hydroxylated α-Al2O3(0001), with 5.1 terminal OH and 5.1 bridging OH per nm², band of the antisymmetric Al-O stretch of OH bonded to three Al (mixed with the bend of OH bonded to Al; motion of the slab's own bonds; 9 modes per cell), 1.4 nm² cell by PBEsol (remark: not checked against measurements) -> infrared intensity I⊥ (per cell, field perpendicular to the surface plane) 2.8 km/mol
α-cristobalite SiO2(101) slab bearing 4.9 single silanols (≡Si-OH) per square nanometer of surface, band of the wag of SiH2 bonded to Cl and O (one mode per cell) at the reacting site after the step O-SiMe3* + SiH2Cl2 → O-SiH2Cl* + SiMe3Cl (earlier: SiMe3(NMe2) binds at O-H and loses NMe2 as HNMe2), 1.6 nm² cell by r2SCAN+rVV10 (remark: not checked against measurements; the product may have lower forms) -> infrared intensity I⊥ (per cell, field perpendicular to the surface plane) 66 km/mol